Simulation summary

Formula, Space group, Case, Functional, Remark, Result
CmC2, Cmcm, -, DFT (r2SCAN), -, maximum local magnetic moment 6.43 μB; spontaneous magnetization 0.00 T; spin polarization ratio at the Fermi energy (absolute value) 0.00 %; FM stabilisation energy against the most favourable competing order -32 meV per magnetic atom
rhenium mercury phosphide ReHg7P16, Amm2, -, r2SCAN+rVV10, -, D_calc 6.90 g/cm³; formation energy ΔE_cp relative to the most competing phases 264 meV/atom; E_coh 2.73 eV per atom; DOS(E_F) 0.10 per eV per atom
cesium rubidium thallium telluride CsRbTl2Te4, I422, -, hybrid DFT (HSE06), -, calculated VBM–CBM gap 0.87 eV
lithium calcium boride LiCaB9, C2/m, -, hybrid DFT (HSE06), -, calculated smallest direct gap 0.53 eV
lithium copper zinc telluride LiCuZnTe2, P-4m2, -, hybrid DFT (HSE06), -, calculated smallest direct gap 1.70 eV; bandgap calculated with spin–orbit coupling (SOC) 1.48 eV; D_calc 5.44 g/cm³; formation energy ΔE_cp relative to the most competing phases 49 meV/atom
CuGe3SbTe, P3m1, "(0001) face, slab: large", RPBE, relaxed again to a volume 9% larger than its try's, H adsorption energy (RPBE) 0.93 eV; E_ads of CO (RPBE) -0.65 eV; energy of adsorption of H minus that of CO using the Hammer–Hansen–Nørskov revised PBE (RPBE) functional 1.58 eV
Li2PoO4, P4122, -, DFT (r2SCAN), -, D_calc 5.81 g/cm³; formation energy ΔE_cp relative to the most competing phases 53 meV/atom; E_coh 3.76 eV per atom
Sc2GeC, P63/mmc, -, DFT (r2SCAN), -, formation energy from the elements -0.75 eV per atom